{"formula": "In5NiRh4", "sg": "P4/mmm, tetragonal", "case": "(110) face, slab thickness = 6.6 Å", "xc": "HSEsol", "remark": "doubtful: it includes the strain energy of another functional's geometry", "γ_surf [J/m2]": 1.47}
{"formula": "Cr3WV2", "sg": "Cmmm, orthorhombic", "case": "(100) face, slab thickness = 6.2 Å", "xc": "rMS-RPBEl", "remark": "doubtful: it includes the strain energy of another functional's geometry", "γ_surf [J/m2]": 3.37}
{"formula": "Al3GaAsSb3", "sg": "P3m1, trigonal", "case": "(11-20) face, slab thickness = 4.3 Å", "xc": "DFT-PBEsol", "γ_surf [J/m2]": 0.49}
{"formula": "Au2NiLa2", "sg": "C2/m, monoclinic", "case": "(001) face, slab thickness = 10.5 Å", "xc": "vdW-DF3-opt2", "remark": "doubtful: it includes the strain energy of another functional's geometry", "γ_surf [J/m2]": 0.99}
{"formula": "ZnTiO3", "sg": "P-1", "case": "(100) surface, 9.9 Å film", "xc": "optB86b-vdW", "remark": "doubtful: it includes the strain energy of another functional's geometry", "γ_surf [J/m2]": 0.57}
{"formula": "Ni2PtCo", "sg": "I-4m2, tetragonal", "case": "(100) face, slab thickness = 5.4 Å", "xc": "DFT-PBEsol", "γ_surf [J/m2]": 2.63}
{"formula": "ScTbGe", "sg": "I4/mmm, tetragonal", "case": "(001) face, slab thickness = 7.7 Å", "xc": "HSE12s", "remark": "doubtful: it includes the strain energy of another functional's geometry", "γ_surf [J/m2]": 0.95}
{"formula": "Zn2HgS3", "sg": "P3m1, trigonal", "case": "(11-20) face, slab thickness = 3.9 Å", "xc": "DFT (LDA)", "γ_surf [J/m2]": 0.53}
{"formula": "Cs5H4Br", "sg": "C2/m, monoclinic", "case": "(110) face, slab thickness = 13.0 Å", "xc": "BEEF-vdW", "remark": "doubtful: it includes the strain energy of another functional's geometry", "γ_surf [J/m2]": 0.24}
{"formula": "CsCrTe2", "sg": "R-3m", "case": "(11-20) surface, 8.3 Å film", "xc": "DFT (LDA)", "remark": "doubtful: it includes the strain energy of another functional's geometry", "γ_surf [J/m2]": 0.44}
{"formula": "ZnLi2Si", "sg": "F-43m, cubic", "case": "(110) face, slab thickness = 6.3 Å", "xc": "DFT (LDA)", "remark": "doubtful: it includes the strain energy of another functional's geometry", "γ_surf [J/m2]": 1.02}
{"formula": "Ag2V3", "sg": "I4/mmm, tetragonal", "case": "(110) face, slab thickness = 6.4 Å", "xc": "MACE-MPA-0 (machine-learned potential)", "γ_surf [J/m2]": 1.50}
{"formula": "MoCaO4", "sg": "I4_1/amd, tetragonal", "case": "(110) face, slab thickness = 7.8 Å", "xc": "DFT-PBEsol", "γ_surf [J/m2]": 0.50}
{"formula": "KICl2", "sg": "C2/c, monoclinic", "case": "(001) face, slab thickness = 13.0 Å", "xc": "sX-LDA", "remark": "doubtful: it includes the strain energy of another functional's geometry", "γ_surf [J/m2]": 0.09}
{"formula": "NbV2Ga2", "sg": "C2/m", "case": "(001) surface, 4.8 Å film", "xc": "DFT-PBEsol", "γ_surf [J/m2]": 2.59}
{"formula": "Rh3Ti2", "sg": "I4/mmm, tetragonal", "case": "(001) face, slab thickness = 7.5 Å", "xc": "DFT-HSE06", "remark": "doubtful: it includes the strain energy of another functional's geometry", "γ_surf [J/m2]": 1.77}